First-principles data

Formula; Symmetry; Case; Theory; Remark; Result
Ti5Si3; P6_3/mcm; Ir substitutional on Si, rich limits set by the pure elements or spontaneous vacancies, ignoring other compounds; DFT (r2SCAN); not checked against measurements; "solution energy of Ir under Ti-rich conditions, relative to bulk Ir -1.41 eV; solution energy of Ir under Si-rich conditions, relative to bulk Ir 0.77 eV"
gaseous SbCl2(NHtBu); -; name: (tert-butylamido)dichloroantimony; binary-encounter-Bethe (BEB) theory on G0W0 levels//ωB97X-D3(BJ); this method missed its lab check; peak total electron-impact ionisation cross-section 25.3 Å²
α-cristobalite SiO2(101) surface with 4.9 single silanol groups per nm²; -; "O atom (in C3H7O2V; bonded to C and V; accepting an H bond from O) of the adsorbed product of the step O-VO(OiPr)2* + H → O-VO(OiPr)* + iPrOH (earlier: VO(OiPr)3 binds at O-H and loses OiPr as iPrOH), coverage 0.61 per nm²"; r2SCAN+rVV10; the product may have lower forms; "d(O–C) 1.43 angstrom; d(O–V) 1.85 angstrom; d(H···A) of the H-bond accepted from O 1.68 angstrom; vertical distance above the highest heavy atom of the adsorbate-free surface 1.3 angstrom"
uncovered (111) face of copper; -; Si atom (bonded to N and 3 C) of intact adsorbed SiMe3(NH2), coverage 1.14 per nm²; RPBE ΔSCF on r2SCAN+rVV10 geometries; "its lab check passed, but had no case like this; the hole is probably overscreened in this small cell"; Si 2p3/2 core-level binding energy relative to EF (calibrated against one experimental peak) 101.17 eV
monoclinic ZrO2; P2_1/c; Si-Si pair (Si_{Zr}–Si_{Zr}), charge +1, spin 1/2, about C1 symmetry, nucleus: Zr with 7 O at 2.05 to 2.26 Å, 2.21 Å from the atom with the most spin; DD-PBE0 on HSE06 geometries; "the isotropic part is numerically unsure by about 3 MHz; the isotropic part lacks core polarization"; isotropic hyperfine parameter a for zirconium-91 10.4 MHz
a Ga vacancy near the interface of Al2O3 on In0.5Ga0.5As(110); -; 9.1 Å into the In0.5Ga0.5As from interface 2, the lower (110) face of In0.5Ga0.5As against Al2O3, at a site bonded to 4 As, Fermi level at the VBM of In0.5Ga0.5As, against α-Ga; HISS; "one site in one model; a hybrid's energy for a metal is a doubtful reference; not checked against measurements"; "formation energy (q = -1) 4.72 eV; formation energy (q = -2) 5.08 eV; formation energy (q = -3) 5.69 eV"
Si42C10O64 model of amorphous silicon oxycarbide containing 9 at.% carbon and no hydrogen; -; reaction Si-C + H2S → Si-SH + H-C of one molecule with one Si-C bond, at one 1.88 Å bond picked as typical, with the attacked Si bonded to 2 O and 2 C, and the leaving C to 4 Si at angles of 87°, 109° and 139° to the bond; PBE0-D3(BJ) on r2SCAN+rVV10 geometries; "the same calculation in r2SCAN+rVV10 missed its lab check on reaction energies; the glass is a bond-switching model"; ΔrE relative to the infinitely separated molecule and glass, negative if exoergic 1.20 eV
(001) surface of anatase TiO2, initially clean, following adsorption of 10.9 HCl nm⁻²; -; removal of one surface atom as TiCl4(g), 1.28 nm² cell; HSE06//r2SCAN+rVV10; "not checked against measurements; a rebuilt layer, which a real surface needn't reach; an upper bound; the starting surface has a lower form"; lowest removal energy found among the sites, with any ligands supplied by the surface 0.28 eV